DFT results

Crystal, Case, Functional, Remark, Result
bare rutile SnO2(110), "reaction SiMe3(NMe2) → SiMe3* + NMe2* (dissociative adsorption), surface supercell of 1.29 nm²", rev-vdW-DF2//r²SCAN+rVV10, r2SCAN+rVV10 missed its lab check on barriers; a spin crossing wasn't calculated; sensitive to the slab's thickness; the path was followed in a higher electronic state, "activation barrier from the adsorbed state 0.75 eV; saddle-point energy relative to the separated reactants -0.69 eV; overall reaction barrier, maximum energy rise from any state to a subsequent state 0.75 eV"
F occupying the oxygen site in a-Ga₂O₃, "O site, pre-defect bonds to Ga of 1.81/1.89/1.90 Å, EF = EC, vs. ½F₂ and ½O₂", HSE06, a learned potential made the glass; not checked against measurements; one site in one model, formation energy at charge +1 0.38 eV
gaseous SnF4(AsH3), name: (arsine)tetrafluorotin, ωB97M-V//ωB97X-D3(BJ), -, "E_cation(relaxed, weakly bound fragments) − E_cation(neutral geometry) -1.95 eV; E_anion(relaxed, weakly bound fragments) − E_anion(neutral geometry) -1.38 eV"
adsorbed S atom on the bare (110) surface of NiAl, 1.08 adsorbates per nm², vdW-DF2, the same calculation in r2SCAN+rVV10 missed its lab check, adsorption energy E_ads (negative = exothermic) -4.08 eV